Relaxed structures from a DFT study of the Zn vacancy at the Se core of the 30° Shockley partial in ZnSe (F-43m)

They can include metastable forms and reference structures, such as a clean host or a free molecule. Learned potentials proposed many of the starting structures, and made any amorphous part.

The defect in the dipole's cell (Se288Zn287), relaxed in r2SCAN:
575
Lattice="21.4935 -19.6491 0.9503 20.2659 19.6491 -1.1305 0 0 16.0278" pbc="T T T"
Zn 13.332 10.169 -0.461
Zn 27.235 10.263 -0.505
Se 27.243 12.697 -0.454
Se 22.654 6.134 -0.357
Zn 17.952 6.883 -0.367
Zn 24.943 6.977 -0.411
Se 17.975 9.357 -0.39
Se 24.935 9.419 -0.422
Zn 20.285 10.19 -0.378
Se 13.361 12.65 -0.447
Se 20.315 12.651 -0.35
Zn 15.691 13.449 -0.369
Zn 22.628 13.492 -0.374
Zn 22.702 3.685 -0.279
Se 22.674 15.945 -0.299
Zn 18.082 16.75 -0.266
Se 25.253 -0.418 -0.075
Zn 20.622 0.4 -0.085
Zn 27.492 0.469 -0.096
Se 23.126 -3.679 0.095
Zn 18.46 -2.864 0.108
Zn 25.428 -2.875 0.116
Se 16.192 -3.716 0.199
Se 30.211 -3.621 0.225
Zn 16.243 -6.131 0.268
Zn 30.191 -6.125 0.309
Se 13.955 -7.019 0.398
Zn 9.298 -6.144 0.583
Zn 11.625 -2.9 0.612
Zn 32.563 -2.918 0.571
Se 9.299 -3.715 0.686
Se 37.24 -3.73 0.661
Zn 4.726 -2.855 0.782
Se 39.698 -0.435 0.805
Se 4.809 -0.398 0.894
Se 32.775 -0.42 0.86
Zn 37.419 0.406 0.859
Zn 2.532 0.433 0.954
Zn 9.358 0.378 0.958
Se 37.578 2.854 1.066
Zn 5.076 3.706 1.146
Se 9.749 2.825 1.219
Zn 33.079 3.79 1.209
Se 33.062 6.203 1.285
Zn 7.494 6.943 1.305
Se 11.579 -0.52 1.368
Zn 30.746 0.669 1.402
Zn 12.197 3.507 1.395
Se 30.751 3.033 1.453
Se 12.146 6.029 1.48
Zn 28.401 7.027 1.467
Se 14.488 9.34 1.548
Se 28.4 9.451 1.486
Se 19.162 6.1 1.642
Se 26.122 6.161 1.589
Zn 14.468 6.85 1.559
Zn 21.46 6.93 1.642
Se 21.457 9.386 1.623
Zn 16.805 10.161 1.607
Zn 23.761 10.223 1.587
Se 16.84 12.633 1.635
Se 23.774 12.67 1.622
Zn 26.084 13.506 1.56
Se 16.91 2.798 1.651
Se 23.892 2.86 1.733
Zn 19.188 3.635 1.707
Zn 26.149 3.726 1.658
Zn 19.16 13.462 1.657
Se 19.214 15.924 1.732
Zn 21.536 16.772 1.714
Se 14.928 -0.513 1.897
Se 21.806 -0.421 1.939
Se 28.712 -0.404 1.934
Zn 17.136 0.33 1.919
Zn 24.072 0.418 1.915
Se 24.225 -16.764 2.093
Zn 19.634 -15.949 2.134
Se 19.65 -3.693 2.122
Se 26.644 -3.665 2.141
Zn 21.937 -2.868 2.091
Se 19.697 -13.501 2.216
Se 26.641 -13.483 2.185
Zn 22.018 -12.669 2.179
Se 22.04 -10.215 2.213
Zn 24.358 -9.399 2.21
Se 24.356 -6.938 2.188
Zn 19.7 -6.133 2.201
Zn 26.673 -6.138 2.222
Zn 28.965 -2.892 2.185
Zn 15.125 -12.664 2.311
Se 29.009 -10.228 2.273
Zn 17.422 -9.404 2.273
Se 17.402 -6.97 2.27
Se 31.357 -6.95 2.332
Zn 15.113 -2.852 2.252
Se 15.113 -10.239 2.366
Zn 31.342 -9.443 2.37
Zn 12.797 -6.275 2.422
Zn 10.455 -9.406 2.508
Zn 33.696 -6.189 2.502
Se 12.856 -3.878 2.457
Se 10.45 -6.983 2.567
Se 33.742 -3.705 2.577
Zn 8.149 -2.88 2.695
Zn 36.096 -2.913 2.669
Se 5.834 -3.703 2.774
Zn 40.852 0.412 2.823
Se 8.103 -0.433 2.88
Se 36.242 -0.444 2.851
Zn 5.876 0.463 2.94
Zn 33.998 0.457 2.886
Se 1.375 -0.416 2.951
Zn 36.475 3.707 3.085
Se 6.216 2.895 3.158
Se 34.148 2.883 3.192
Zn 8.61 3.639 3.216
Se 8.641 6.112 3.318
Zn 31.905 7.016 3.308
Se 11.002 9.364 3.436
Se 13.411 2.747 3.53
Zn 29.548 3.826 3.474
Se 29.583 6.233 3.457
Zn 10.996 6.868 3.458
Zn 13.33 10.159 3.541
Zn 27.232 10.256 3.502
Se 27.238 12.689 3.549
Zn 15.717 3.594 3.625
Se 15.665 6.072 3.586
Se 22.651 6.13 3.648
Zn 17.974 6.894 3.635
Zn 24.94 6.972 3.596
Se 17.977 9.362 3.616
Se 24.932 9.414 3.584
Zn 20.288 10.191 3.628
Se 13.359 12.642 3.559
Zn 15.689 13.445 3.638
Zn 22.624 13.488 3.634
Se 20.42 2.847 3.731
Se 27.329 2.893 3.668
Zn 22.7 3.681 3.724
Se 20.312 12.65 3.657
Se 22.664 15.94 3.708
Zn 18.08 16.748 3.745
Se 11.576 -0.632 3.803
Se 25.255 -0.418 3.939
Zn 13.919 0.323 3.877
Zn 20.621 0.403 3.927
Zn 27.494 0.469 3.914
Se 18.362 -0.437 3.954
Se 20.756 -16.784 4.13
Zn 23.082 -15.94 4.101
Se 23.13 -3.68 4.11
Zn 18.491 -2.872 4.13
Zn 25.431 -2.875 4.126
Se 23.161 -13.486 4.179
Zn 18.562 -12.671 4.231
Zn 25.49 -12.669 4.188
Se 25.523 -10.205 4.217
Zn 20.881 -9.401 4.222
Se 20.869 -6.952 4.208
Se 27.864 -6.928 4.238
Zn 23.175 -6.135 4.188
Se 30.211 -3.622 4.232
Se 16.244 -13.504 4.307
Se 18.569 -10.228 4.275
Zn 27.851 -9.406 4.266
Zn 16.247 -6.168 4.29
Zn 30.19 -6.127 4.316
Se 16.225 -3.743 4.251
Zn 13.959 -9.446 4.393
Se 13.954 -7.029 4.43
Zn 11.634 -3.061 4.388
Se 11.625 -10.211 4.496
Zn 9.292 -6.161 4.586
Zn 32.563 -2.919 4.578
Se 9.29 -3.728 4.666
Se 37.238 -3.733 4.669
Zn 4.713 -2.861 4.793
Se 39.697 -0.437 4.822
Zn 9.412 0.373 4.81
Se 4.764 -0.407 4.927
Se 32.777 -0.421 4.869
Zn 37.418 0.405 4.872
Zn 2.499 0.436 4.979
Se 37.577 2.853 5.077
Se 9.812 2.785 5.216
Zn 5.07 3.709 5.163
Zn 33.08 3.793 5.218
Se 33.063 6.207 5.295
Zn 7.491 6.94 5.313
Zn 30.75 0.671 5.411
Se 30.752 3.036 5.462
Zn 12.215 3.521 5.492
Se 12.156 6.027 5.483
Zn 28.403 7.032 5.474
Se 28.405 9.457 5.494
Se 26.123 6.163 5.596
Zn 14.479 6.859 5.577
Se 14.489 9.343 5.555
Se 21.462 9.391 5.63
Zn 16.808 10.163 5.616
Zn 23.766 10.228 5.595
Se 16.841 12.634 5.642
Se 23.782 12.676 5.627
Zn 26.093 13.517 5.565
Se 16.932 2.828 5.683
Se 23.888 2.861 5.74
Zn 19.227 3.649 5.722
Zn 26.148 3.727 5.665
Se 19.17 6.109 5.651
Zn 21.47 6.936 5.65
Zn 19.162 13.463 5.666
Se 19.217 15.924 5.741
Zn 21.54 16.77 5.728
Se 28.716 -0.403 5.942
Zn 17.16 0.378 5.919
Zn 24.065 0.418 5.924
Se 14.885 -0.447 6.011
Se 21.795 -0.421 5.952
Se 24.219 -16.762 6.101
Zn 19.632 -15.95 6.145
Se 19.653 -3.692 6.148
Se 26.646 -3.665 6.149
Zn 21.942 -2.869 6.106
Se 19.697 -13.502 6.226
Se 26.637 -13.481 6.194
Zn 22.017 -12.67 6.19
Se 22.041 -10.217 6.222
Zn 24.358 -9.399 6.219
Se 24.359 -6.939 6.197
Zn 19.701 -6.136 6.215
Zn 26.674 -6.137 6.229
Zn 15.024 -2.883 6.207
Zn 28.967 -2.89 6.192
Zn 15.124 -12.655 6.329
Se 29.009 -10.231 6.277
Zn 17.422 -9.403 6.292
Se 17.401 -6.967 6.301
Se 31.357 -6.954 6.337
Se 15.11 -10.228 6.396
Zn 31.341 -9.447 6.373
Zn 12.782 -6.178 6.419
Se 12.753 -3.761 6.421
Zn 10.459 -9.391 6.514
Zn 33.696 -6.192 6.508
Se 10.454 -6.966 6.572
Se 33.742 -3.707 6.583
Zn 36.096 -2.914 6.677
Zn 8.177 -2.845 6.697
Se 5.858 -3.691 6.77
Se 8.227 -0.406 6.811
Zn 40.855 0.411 6.842
Se 36.241 -0.445 6.862
Zn 5.973 0.437 6.902
Zn 33.999 0.459 6.895
Se 1.378 -0.419 6.983
Se 6.241 2.884 7.15
Zn 36.475 3.71 7.095
Se 34.149 2.885 7.2
Zn 8.632 3.617 7.218
Se 8.651 6.102 7.311
Zn 31.907 7.033 7.316
Se 11.004 9.366 7.439
Zn 29.55 3.834 7.48
Se 29.586 6.242 7.465
Zn 10.998 6.872 7.468
Zn 27.235 10.264 7.51
Se 13.42 2.799 7.574
Se 15.675 6.092 7.601
Zn 17.986 6.907 7.649
Zn 24.943 6.976 7.604
Se 17.984 9.372 7.624
Se 24.935 9.418 7.591
Zn 13.331 10.164 7.551
Zn 20.296 10.199 7.636
Se 13.36 12.645 7.566
Se 27.242 12.697 7.555
Zn 15.691 13.448 7.646
Zn 22.637 13.496 7.641
Se 20.422 2.849 7.749
Se 27.331 2.897 7.674
Zn 15.731 3.622 7.669
Zn 22.705 3.682 7.735
Se 22.654 6.131 7.657
Se 20.322 12.658 7.664
Se 22.689 15.948 7.714
Se 11.496 -0.557 7.763
Zn 18.084 16.748 7.755
Se 25.258 -0.417 7.942
Zn 20.592 0.401 7.932
Zn 27.496 0.473 7.92
Se 18.311 -0.423 7.963
Zn 13.676 0.361 8.014
Se 20.759 -16.785 8.139
Zn 23.085 -15.942 8.112
Se 23.134 -3.682 8.12
Zn 18.452 -2.866 8.134
Zn 25.434 -2.874 8.134
Se 23.163 -13.488 8.188
Zn 18.564 -12.671 8.242
Zn 25.49 -12.668 8.199
Se 25.524 -10.205 8.224
Zn 20.885 -9.402 8.231
Se 20.873 -6.954 8.217
Se 27.866 -6.925 8.243
Zn 23.179 -6.137 8.196
Se 16.16 -3.685 8.242
Se 30.212 -3.62 8.238
Se 16.245 -13.5 8.319
Se 18.573 -10.228 8.287
Zn 27.852 -9.403 8.269
Zn 16.222 -6.122 8.297
Zn 30.192 -6.124 8.32
Zn 13.945 -9.381 8.402
Se 13.917 -6.951 8.442
Zn 11.589 -2.841 8.441
Se 11.625 -10.192 8.505
Zn 9.294 -6.139 8.592
Zn 32.563 -2.918 8.584
Se 9.291 -3.714 8.67
Se 37.241 -3.732 8.677
Zn 4.744 -2.852 8.796
Se 39.699 -0.438 8.836
Zn 9.582 0.391 8.843
Se 4.851 -0.398 8.921
Se 32.774 -0.419 8.874
Zn 37.419 0.404 8.881
Zn 2.567 0.429 8.983
Se 37.581 2.851 9.083
Se 9.809 2.834 9.241
Zn 5.091 3.7 9.158
Zn 33.081 3.801 9.224
Se 33.063 6.216 9.301
Zn 7.494 6.946 9.304
Zn 30.749 0.677 9.416
Se 30.752 3.042 9.468
Zn 12.197 3.558 9.543
Se 12.159 6.06 9.495
Zn 28.405 7.041 9.482
Se 28.408 9.466 9.501
Se 26.126 6.168 9.603
Zn 14.483 6.874 9.598
Se 14.494 9.357 9.564
Se 21.467 9.396 9.638
Zn 16.814 10.172 9.626
Zn 23.771 10.235 9.602
Se 16.848 12.642 9.649
Se 23.792 12.684 9.635
Zn 26.104 13.529 9.574
Se 16.929 2.838 9.705
Se 23.892 2.863 9.749
Zn 19.225 3.653 9.743
Zn 26.151 3.731 9.672
Se 19.172 6.113 9.662
Zn 21.472 6.941 9.66
Zn 19.17 13.468 9.673
Se 19.231 15.929 9.747
Zn 21.558 16.774 9.732
Se 21.795 -0.42 9.94
Se 28.717 -0.401 9.948
Zn 24.065 0.419 9.922
Zn 17.106 0.386 9.955
Se 24.239 -16.765 10.102
Se 19.636 -3.689 10.138
Zn 21.929 -2.869 10.106
Se 14.82 -0.414 10.051
Zn 19.636 -15.952 10.153
Se 19.702 -13.505 10.233
Se 26.645 -13.486 10.195
Zn 22.021 -12.671 10.199
Se 22.046 -10.219 10.23
Zn 24.363 -9.4 10.227
Se 24.363 -6.939 10.204
Zn 19.693 -6.132 10.215
Zn 26.678 -6.137 10.236
Se 26.649 -3.665 10.156
Zn 28.969 -2.889 10.199
Zn 15.119 -12.632 10.331
Se 29.01 -10.225 10.276
Zn 17.416 -9.385 10.292
Se 17.388 -6.949 10.293
Se 31.358 -6.946 10.341
Zn 14.986 -2.845 10.252
Se 15.101 -10.201 10.392
Zn 31.341 -9.437 10.375
Zn 10.46 -9.373 10.523
Zn 33.697 -6.188 10.515
Zn 12.75 -6.085 10.451
Se 12.687 -3.656 10.47
Se 10.447 -6.946 10.583
Se 33.743 -3.703 10.59
Zn 36.096 -2.913 10.683
Zn 8.208 -2.846 10.709
Se 5.879 -3.677 10.783
Se 8.348 -0.398 10.82
Zn 40.879 0.41 10.844
Se 36.238 -0.444 10.868
Zn 6.067 0.435 10.911
Zn 33.996 0.46 10.9
Se 1.409 -0.416 10.978
Zn 36.475 3.71 11.096
Se 6.25 2.889 11.155
Se 34.149 2.886 11.204
Zn 8.62 3.67 11.229
Se 8.646 6.144 11.314
Zn 31.908 7.039 11.322
Se 11.004 9.394 11.444
Zn 29.55 3.837 11.487
Se 29.588 6.245 11.471
Zn 10.994 6.906 11.475
Zn 27.236 10.268 11.518
Se 13.388 2.786 11.588
Se 15.669 6.088 11.612
Zn 24.945 6.979 11.611
Se 17.985 9.373 11.632
Se 24.937 9.421 11.6
Zn 13.335 10.174 11.561
Zn 20.296 10.201 11.643
Se 13.363 12.654 11.573
Se 27.242 12.701 11.568
Zn 22.641 13.5 11.648
Se 27.332 2.898 11.681
Zn 15.696 3.606 11.697
Zn 22.705 3.686 11.744
Se 22.656 6.136 11.665
Zn 17.977 6.904 11.66
Se 20.326 12.66 11.671
Zn 15.694 13.452 11.653
Se 22.699 15.953 11.723
Se 20.426 2.854 11.76
Zn 18.087 16.75 11.756
Se 18.345 -0.426 11.937
Se 25.255 -0.416 11.944
Zn 20.609 0.406 11.926
Zn 27.494 0.473 11.924
Se 20.769 -16.785 12.144
Zn 23.098 -15.947 12.114
Se 23.129 -3.68 12.118
Zn 18.435 -2.865 12.131
Zn 25.431 -2.873 12.137
Se 23.17 -13.491 12.194
Zn 18.565 -12.669 12.243
Zn 25.5 -12.672 12.203
Se 25.529 -10.208 12.231
Zn 20.885 -9.399 12.234
Se 20.871 -6.952 12.215
Zn 23.177 -6.135 12.199
Se 16.148 -3.679 12.25
Se 30.212 -3.621 12.246
Zn 13.723 0.34 12.155
Se 16.247 -13.5 12.311
Se 18.573 -10.226 12.28
Zn 27.856 -9.406 12.277
Se 27.868 -6.928 12.251
Zn 16.216 -6.105 12.299
Zn 30.193 -6.126 12.329
Zn 13.939 -9.356 12.402
Se 13.906 -6.925 12.444
Se 11.626 -10.186 12.51
Zn 9.294 -6.135 12.611
Zn 32.563 -2.917 12.592
Zn 11.588 -2.827 12.555
Se 9.293 -3.712 12.697
Se 37.243 -3.728 12.682
Zn 4.757 -2.845 12.806
Se 39.701 -0.436 12.83
Se 4.891 -0.39 12.92
Se 32.773 -0.419 12.88
Zn 37.421 0.406 12.882
Zn 9.513 0.455 12.855
Se 11.644 -0.514 13.016
Zn 2.596 0.426 12.981
Se 37.582 2.854 13.085
Se 9.78 2.888 13.235
Zn 5.092 3.697 13.164
Zn 33.079 3.796 13.229
Se 33.063 6.21 13.304
Zn 7.498 6.95 13.322
Zn 30.746 0.673 13.421
Se 30.751 3.038 13.473
Se 12.147 6.089 13.489
Zn 28.406 7.039 13.489
Se 28.409 9.464 13.508
Zn 12.212 3.585 13.592
Se 26.127 6.167 13.61
Zn 14.476 6.872 13.609
Se 14.494 9.358 13.571
Se 21.465 9.397 13.645
Zn 16.812 10.171 13.633
Zn 23.769 10.236 13.61
Se 23.789 12.684 13.644
Zn 26.101 13.531 13.584
Se 16.929 2.827 13.706
Zn 19.204 3.655 13.748
Zn 26.151 3.731 13.679
Se 19.171 6.117 13.669
Zn 21.469 6.942 13.667
Se 16.847 12.641 13.656
Zn 19.167 13.467 13.678
Zn 21.55 16.774 13.732
Se 23.894 2.863 13.755
Se 19.225 15.928 13.752
Se 21.799 -0.418 13.945
Zn 17.127 0.341 13.929
Zn 24.066 0.419 13.929
Se 28.713 -0.403 13.953
Se 24.242 -16.767 14.11
Se 19.64 -3.689 14.132
Zn 21.928 -2.866 14.106
Zn 19.638 -15.951 14.155
Se 19.701 -13.503 14.235
Se 26.649 -13.489 14.204
Zn 22.022 -12.67 14.201
Se 22.044 -10.217 14.234
Zn 24.362 -9.399 14.231
Se 24.359 -6.939 14.209
Zn 19.694 -6.129 14.215
Zn 26.676 -6.139 14.243
Se 26.646 -3.665 14.161
Zn 28.966 -2.891 14.205
Se 14.904 -0.352 14.173
Zn 15.122 -12.649 14.325
Se 29.011 -10.222 14.29
Zn 17.421 -9.394 14.289
Se 17.395 -6.961 14.281
Zn 15.006 -2.725 14.264
Se 15.109 -10.222 14.371
Zn 31.344 -9.438 14.391
Se 31.359 -6.945 14.352
Zn 10.463 -9.375 14.533
Zn 33.698 -6.186 14.523
Zn 12.774 -6.098 14.494
Se 10.46 -6.95 14.594
Se 12.737 -3.687 14.565
Se 33.743 -3.702 14.597
Zn 36.097 -2.912 14.689
Zn 8.208 -2.834 14.726
Se 5.878 -3.675 14.8
Zn 40.869 0.413 14.84
Se 8.318 -0.387 14.887
Se 36.24 -0.443 14.871
Zn 33.996 0.458 14.905
Se 1.397 -0.415 14.962
Zn 6.039 0.432 14.961
Zn 36.475 3.708 15.101
Se 6.231 2.887 15.174
Se 34.149 2.884 15.21
Zn 8.604 3.657 15.233
Se 8.645 6.134 15.334
Zn 31.905 7.021 15.328
Se 13.321 2.64 15.52
Zn 29.549 3.828 15.494
Se 29.584 6.236 15.477
Zn 11.001 6.885 15.489
Se 11.003 9.38 15.459
Zn 15.563 3.525 15.647
Se 15.654 6.042 15.61
Se 27.33 2.894 15.688
Se 20.427 2.849 15.759
Se 18.373 -0.432 15.96
Se 20.765 -16.783 16.15
Zn 23.093 -15.944 16.118
Se 23.167 -13.489 16.199
Zn 18.563 -12.671 16.247
Zn 25.497 -12.671 16.206
Se 25.526 -10.207 16.238
Zn 20.882 -9.398 16.238
Se 20.867 -6.95 16.22
Zn 23.174 -6.134 16.205
Se 16.245 -13.503 16.316
Se 18.57 -10.228 16.286
Zn 27.854 -9.406 16.288
Se 27.865 -6.927 16.259
Zn 13.957 -9.435 16.395
Se 11.626 -10.207 16.515
